Ge₁₁C (space group P3m1, no. 156), (0001)-plane biaxial strain: +1.6%, cell clamped out of plane / GFN1-xTB (tight binding) / D(E) averaged from about 0.4 eV below to about 0.4 eV above E_F: 0.151 states/eV per atom / strain energy: 6.683 meV atom⁻¹ / mean in-plane stress σ_∥ (positive = tensile): 2.783 GPa